When the solute Cu on the (110) surface of Mo [Im-3m] (unreconstructed, with the step along [1-11], on the vicinal (5 4 -1) surface with terraces 11.5 Å wide, one Cu per 8.1 Å of step) is calculated with RPBE on rescaled PBEsol geometries (remark: not checked against measurements), the binding energy to the step (from its best terrace site to its best step site, positive if it gathers at steps) is 0.30 eV, the change in the step energy per length (on moving the Cu from the terrace to the step) is -37 meV/Å, the log10 of the ratio of its best step site's occupancy to its best terrace site's (dilute Boltzmann estimate at 25 °C) is 5.2, the log10 of the ratio of its best step site's occupancy to its best terrace site's (dilute Boltzmann estimate at 200 °C) is 3.2 and the log10 of the ratio of its best step site's occupancy to its best terrace site's (dilute Boltzmann estimate at 400 °C) is 2.3.
When adsorbed atomic Cl on the (111) surface of Cu [Fm-3m] (unreconstructed vicinal (332) surface, close-packed B-type steps (triangular microfacet), terrace width 11.7 Å, one Cl atom per 7.6 Å of step length) is calculated with RPBE on rescaled PBEsol geometries (remark: not checked against measurements), the binding energy to the step (from its best terrace site to its best step site, positive if it gathers at steps) is 0.35 eV, the change in the step energy per length (on moving the Cl from the terrace to the step) is -45 meV/Å, the log10 of the ratio of its best step site's occupancy to its best terrace site's (dilute Boltzmann estimate at 25 °C) is 6.0, the log10 of the ratio of its best step site's occupancy to its best terrace site's (dilute Boltzmann estimate at 200 °C) is 3.8 and the log10 of the ratio of its best step site's occupancy to its best terrace site's (dilute Boltzmann estimate at 400 °C) is 2.7.
We ran r²SCAN+rVV10 on rescaled PBEsol geometries on the solute Ag on the (111) surface of Ni [Fm-3m] (close-packed, square-faceted A steps separated by 12.0 Å terraces on unreconstructed vicinal (557), one Ag for every 7.3 Å of step) (remark: not checked against measurements) and found that its binding energy to the step (from its best terrace site to its best step site, positive if it gathers at steps) is 0.43 eV, its change in the step energy per length (on moving the Ag from the terrace to the step) is -59 meV/Å, its log10 of the ratio of its best step site's occupancy to its best terrace site's (dilute Boltzmann estimate at 25 °C) is 7.3, its log10 of the ratio of its best step site's occupancy to its best terrace site's (dilute Boltzmann estimate at 200 °C) is 4.6 and its log10 of the ratio of its best step site's occupancy to its best terrace site's (dilute Boltzmann estimate at 400 °C) is 3.3.
We ran GGA-PBEsol on the solute Mo on the (0001) surface of Ru [P6_3/mmc] (unreconstructed, B-type step (close-packed, triangular microfacet) on the vicinal (01-19) surface, mean terrace width 10.5 Å, alternating A and B steps, one Mo per 8.1 Å of step edge) (remark: not checked against measurements) and found that its binding energy to the step (from its best terrace site to its best step site, positive if it gathers at steps) is 0.15 eV, its change in the step energy per length (on moving the Mo from the terrace to the step) is -18 meV/Å, its log10 of the ratio of its best step site's occupancy to its best terrace site's (dilute Boltzmann estimate at 25 °C) is 2.5, its log10 of the ratio of its best step site's occupancy to its best terrace site's (dilute Boltzmann estimate at 200 °C) is 1.6 and its log10 of the ratio of its best step site's occupancy to its best terrace site's (dilute Boltzmann estimate at 400 °C) is 1.1.